Simulation summary

Ti<sub>2</sub>CN (space group P4/mmm) (uniaxial strain ∥ [100]: +1.6%, transverse dimensions constant) was studied in PBEsol, where its density of electronic states g(E) within roughly 0.2 eV on either side of the Fermi level equals 0.315 states/eV per atom, its mean carrier speed at the Fermi energy equals 6.009 10⁵ m/s, its ΔE vs. the undeformed cell equals 4.074 meV per atom and its uniaxial stress (tension positive) equals 8.598 GPa.
Within PBEsol, LiBSTe (space group Pmm2) is found to have a density of electronic states g(E) within roughly 0.2 eV on either side of the Fermi level of 0.169 states/eV per atom and a mean carrier speed at the Fermi energy of 9.633 10⁵ m/s.